Simulation summary

## Y₃MnAl₃Ge₂ in P6̄2m, (101̄0) surface, 6.0 Å film
optB88-vdW results
remark: not the ground state; doubtful: it includes the strain energy of another functional's geometry
surface energy σ: 1.45 J/m^2

## Sn3Te in P4/mmm, (110) surface, 9.2 Å film
DFT-LDA results
remark: doubtful: it includes the strain energy of another functional's geometry
surface energy σ: 0.42 J/m^2

## ordered Mg₀.₅Zn₀.₅Te in I4̄2d, (110) surface, 20.0 Å film
PET-OMat-S (machine-learned potential) results
surface energy σ: 0.27 J/m^2

## θ-TaN, (112̄0) surface, 4.4 Å film
r2SCAN+rVV10 results
remark: doubtful: it includes the strain energy of another functional's geometry
surface energy σ: 3.82 J/m^2

## Ca5Zn4Ga in P4/mmm, (101) surface, 10.6 Å film
r2SCAN+SOC results
remark: doubtful: it includes the strain energy of another functional's geometry
surface energy σ: 0.91 J/m^2

## Ba₂Se₃ in P1̄, (001) surface, 6.5 Å film
DFT-LDA results
remark: doubtful: it includes the strain energy of another functional's geometry
surface energy σ: 0.34 J/m^2

## SrPtIn in Pnma, (010) surface, 4.5 Å film
DFT (r2SCAN) results
surface energy σ: 0.72 J/m^2

## TiNi4Al5 in P4/mmm, (110) surface, 4.0 Å film
DFT (PBEsol) results
surface energy σ: 1.83 J/m^2

## CoVS₃ in P2₁/m, (100) surface, 5.8 Å film
hybrid DFT (HSE06) results
remark: doubtful: it includes the strain energy of another functional's geometry
surface energy σ: 1.08 J/m^2

## Y₂Ir₃Ga in P6₃/mmc, (101̄0) surface, 14.2 Å film
DFT (r2SCAN) results
surface energy σ: 2.03 J/m^2

## Ti₃WNi₂ in P4/mmm, (110) surface, 8.7 Å film
SOGGA results
remark: doubtful: it includes the strain energy of another functional's geometry
surface energy σ: 2.43 J/m^2

## PtBiS in P213, (001) surface, 6.3 Å film
DFT (r2SCAN) results
surface energy σ: 0.46 J/m^2

## Ir2RhAl8 in Immm, (001) surface, 17.1 Å film
HSE12s results
remark: doubtful: it includes the strain energy of another functional's geometry
surface energy σ: 1.87 J/m^2

## TlHfS2Cl in P21/m, (100) surface, 16.0 Å film
DFT (PBEsol) results
surface energy σ: 0.17 J/m^2

## alpha-Ga₂O₃, (0001) surface, 6.7 Å film
MACE-MPA-0 (machine-learned potential) results
surface energy σ: 0.90 J/m^2

## Sc₂Pt₂Ga in Immm, (100) surface, 8.5 Å film
DFT (PBEsol) results
surface energy σ: 1.66 J/m^2

## BaLaAu₂Sn₂ in P3̄m1, (112̄0) surface, 7.2 Å film
hybrid DFT (HSE06) results
remark: doubtful: it includes the strain energy of another functional's geometry
surface energy σ: 0.87 J/m^2

## VOF in P41212, (001) surface, 6.1 Å film
DFT (PBEsol) results
surface energy σ: 1.22 J/m^2

## IrRhNi₂Al₄ in P4/mmm, (110) surface, 8.3 Å film
DFT-LDA results
remark: doubtful: it includes the strain energy of another functional's geometry
surface energy σ: 2.17 J/m^2

## Ti₂W₂C₃ in C2/m, (001) surface, 15.4 Å film
DFT (r2SCAN) results
surface energy σ: 2.77 J/m^2

## RbCdInCl₆ in P312, (112̄0) surface, 13.3 Å film
PET-OMAD-S+D3(BJ) (machine-learned potential) results
surface energy σ: 0.28 J/m^2

## HCoO2 in R-3m, (10-10) surface, 4.1 Å film
DFT (r2SCAN) results
surface energy σ: 2.43 J/m^2

## InBi in Pmmn, (010) surface, 16.9 Å film
vdW-DF-cx results
remark: doubtful: it includes the strain energy of another functional's geometry
surface energy σ: 0.53 J/m^2

## CrNi4 in I4/m, (100) surface, 8.3 Å film
mBEEF results
remark: doubtful: it includes the strain energy of another functional's geometry
surface energy σ: 2.96 J/m^2